Calculated properties

compound & symmetry & case & theory & remark & result \\
\hline
Mo5S6Se4 & Cm, #8 & two-dimensional crystal, 1 layer & r2SCAN+D3(BJ)-ATM & doubtful: it includes the strain energy of another functional's geometry & formation energy -0.9 eV/atom \\
NbCrB8 & C2/m & - & AM05 & - & volume 8 Å³/atom \\
TiRu3O8 & P2/m & neutral Ti vacancy, 48-atom cell & HSE03 & - & density of states within about 0.4 eV of the Fermi level 0.374 states/eV per atom \\
ZnGaBi(110) surface & F-43m, #216 & 4.6 Å film & GGA-PBEsol & - & mean distance to the nearest neighbour 2.558 Å; distance between the film's outermost nuclei 3.031 Å; shortest distance between two atoms 2.447 Å \\
hexagonal gadolinium oxide(11-20) surface & P-3m1, #164 & 5.6 Å film & EV93 & - & largest spin moment on one atom 6.746 μB \\
SrZn2Ge2 & P4/nmm, #129 & - & HSE & doubtful: it includes the strain energy of another functional's geometry & formation energy -0.4 eV/atom \\
Ba2TaS2Se2(100) surface & I4/mmm, #139 & 11.9 Å film & GGA-PBEsol & - & surface energy 0.6 J/m2 \\
Ti2N2O(010) surface & Cmc21, #36 & 6.0 Å film & LDA & - & electron affinity 3.1 eV \\
Fr4RbBr5(010) surface & Immm, #71 & 14.5 Å film & PET-MAD-S 1.6 (machine-learned potential) & - & surface energy 0.1 J/m2 \\
ZnHfN2(11-20) surface & P3m1, #156 & 4.8 Å film & r²SCAN & - & surface energy 1.8 J/m2 \\
TiAu4 & C2/m, #12 & In_Au center, 1 in 24 & SevenNet-l3i5 (machine-learned potential) & - & substitution energy 0.1 eV \\
KNaHg2Br6(11-20) surface & R-3, #148 & 14.2 Å film & HSE12+SOC & - & calculated smallest direct gap 3.935 eV \\